First-principles data

Ba₂TiNbO₆ (#123); DFT (PBEsol); electronic density of states near the Fermi level (within about 0.2 eV): 0.207 states/eV per atom
Hf₂ZrRuN₄ (#47), under biaxial strain of +1.6% in the (001) plane; revTPSS; electronic density of states near the Fermi level (within about 0.2 eV): 0.339 states/eV per atom
bismuth trioxide (Bi₂O₃) (#164), pressure: 4.5 GPa; DFT (PBE); a: 3.854 Å; c-axis lattice parameter: 5.918 Å; density ρ: 10.16 g/cm^3; mean nearest-neighbour (NN) spacing: 2.380 Å; shortest bond length from Bi to its first coordination sphere: 2.314 Å; d_max from Bi to its first coordination shell: 2.347 Å [experimental value: Bi2O3 (monoclinic, P21/c) at ambient pressure: density = 9.04 g/cm³]
HfTaC₂ (#10); MACE-MPA-0 (machine-learned potential); V/N: 11.8 Å^3/atom